{"formula": "Al₃Ni₃PtCo", "sg": "Pm", "case": "neutral aluminum vacancy (VAl) (site 1 of 3), pure-element reservoirs, 24-atom supercell", "xc": "SevenNet-0 (machine-learned potential)", "E_f [eV]": 2.81}
{"formula": "Sn₂TaSSe₅", "sg": "Cm", "case": "neutral fluorine interstitial (Fᵢ), pure-element reservoirs, 27-atom supercell", "xc": "N12", "remark": "doubtful: it includes the strain energy of another functional's geometry", "E_f [eV]": -2.02}
{"formula": "Sc3Cu6Ga5", "sg": "C2/m", "case": "neutral Ga-on-Sc antisite (17-fold site), 28-atom cell, from the pure elements", "xc": "SOGGA", "remark": "doubtful: it includes the strain energy of another functional's geometry", "E_f [eV]": 2.30}
{"formula": "GaAl5Sb6", "sg": "R3", "case": "neutral Ga-on-Al antisite (site 2 of 3), 48-atom cell, from the pure elements", "xc": "optB88-vdW", "remark": "doubtful: it includes the strain energy of another functional's geometry", "E_f [eV]": 0.30}
{"formula": "MgZn2-type Tc₂Sc", "case": "neutral technetium vacancy (VTc) (6-fold site), 36-site supercell, μ_Sc at the Sc-rich limit", "xc": "HSE", "remark": "doubtful: it includes the strain energy of another functional's geometry", "E_f [eV]": 2.58}
{"formula": "AlLiRb₂H₆", "sg": "P-3m1", "case": "neutral oxygen interstitial (Oᵢ), pure-element reservoirs, 60-atom supercell", "xc": "DFT-LDA", "remark": "doubtful: it includes the strain energy of another functional's geometry", "E_f [eV]": -4.17}
{"formula": "LaZr2NbO8", "sg": "I-4", "case": "neutral La interstitial, 24-atom cell, from the pure elements", "xc": "HSE", "remark": "doubtful: it includes the strain energy of another functional's geometry", "E_f [eV]": 3.95}
{"formula": "Y4Pd3Cu", "sg": "Pmm2", "case": "neutral Cu-on-Y antisite (next to 2 Cu and 5 Pd), 32-atom cell, from the pure elements", "xc": "PET-OMAD-S (machine-learned potential)", "E_f [eV]": 1.95}
{"formula": "In2NP", "sg": "P3m1", "case": "neutral P vacancy (site 1 of 2), 32-atom cell, from the pure elements", "xc": "r2SCAN+D3(BJ)-ATM+SOC", "remark": "doubtful: it includes the strain energy of another functional's geometry", "E_f [eV]": 1.38}
{"formula": "TiTe", "sg": "P4/nmm", "case": "neutral titanium vacancy (VTi), 32-site supercell, μ_Te at the Te-rich limit", "xc": "rVV10", "E_f [eV]": -0.35}
{"formula": "Mg3Y2Cu", "sg": "R-3m", "case": "neutral Mg-on-Cu antisite, 24-atom cell, from the pure elements", "xc": "HSE", "remark": "doubtful: it includes the strain energy of another functional's geometry", "E_f [eV]": 0.03}
{"formula": "Al₂Ga₃N₂As₃", "sg": "Cm", "case": "neutral gallium vacancy (VGa) (site 3 of 3), pure-element reservoirs, 40-atom supercell", "xc": "MACE-MPA-0 (machine-learned potential)", "remark": "doubtful: it relaxed to a cell whose proportions differ from the given one's by over 8%", "E_f [eV]": 1.45}
{"formula": "Ga₂In₃Sc₃N₈", "sg": "Cm", "case": "neutral indium-on-gallium antisite defect (InGa) (6-fold site), pure-element reservoirs, 48-atom supercell", "xc": "HSE", "remark": "doubtful: it includes the strain energy of another functional's geometry", "E_f [eV]": 0.48}
{"formula": "TaNb7P8", "sg": "Cmm2", "case": "neutral Nb vacancy (site 1 of 4), 32-atom cell, from the pure elements", "xc": "r²SCAN", "E_f [eV]": 4.73}
{"formula": "CrNaSe₂", "sg": "P-3m1", "case": "neutral sodium vacancy (VNa), pure-element reservoirs, 36-atom supercell", "xc": "GGA-PBEsol", "E_f [eV]": 1.91}
{"formula": "In₃PAs₂", "sg": "P-3m1", "case": "neutral arsenic interstitial (Asᵢ), pure-element reservoirs, 24-atom supercell", "xc": "DFT-LDA", "remark": "doubtful: it includes the strain energy of another functional's geometry", "E_f [eV]": 1.09}
{"formula": "GaInP₂", "sg": "P3m1", "case": "neutral phosphorus vacancy (VP) (next to 3 Ga and 1 In), pure-element reservoirs, 36-atom supercell", "xc": "MACE-MPA-0 (machine-learned potential)", "E_f [eV]": 2.35}
{"formula": "VZrO₄", "sg": "P2/c", "case": "neutral copper interstitial (Cuᵢ), pure-element reservoirs, 24-atom supercell", "xc": "GGA-PBEsol", "E_f [eV]": 3.30}
{"formula": "Cs4TlBi3", "sg": "Pmm2", "case": "neutral Bi vacancy (site 2 of 3), 32-atom cell, from the pure elements", "xc": "BLYP", "remark": "doubtful: it includes the strain energy of another functional's geometry", "E_f [eV]": 1.48}
{"formula": "CuSrO₆I", "sg": "P312", "case": "neutral hydrogen interstitial (Hᵢ), pure-element reservoirs, 27-atom supercell", "xc": "MACE-MPA-0 (machine-learned potential)", "E_f [eV]": -1.36}
{"formula": "Cd₂OTe", "sg": "I-42d", "case": "neutral oxygen vacancy (VO), pure-element reservoirs, 32-atom supercell", "xc": "r2SCAN+D3(BJ)", "E_f [eV]": 3.06}
{"formula": "RhIrBaO₆", "sg": "P312", "case": "neutral lithium interstitial (Liᵢ), pure-element reservoirs, 27-atom supercell", "xc": "GGA-PBEsol", "E_f [eV]": -2.27}
{"formula": "In₂Au₄Pd", "sg": "Cmmm", "case": "neutral palladium-on-indium antisite defect (PdIn), pure-element reservoirs, 28-atom supercell", "xc": "HSE", "remark": "doubtful: it includes the strain energy of another functional's geometry", "E_f [eV]": 0.62}
{"formula": "Nb₃Ti₂CN₄", "sg": "P-6m2", "case": "neutral niobium vacancy (VNb) (site 2 of 2), pure-element reservoirs, 40-atom supercell", "xc": "rev-vdW-DF2", "remark": "doubtful: it includes the strain energy of another functional's geometry", "E_f [eV]": 3.82}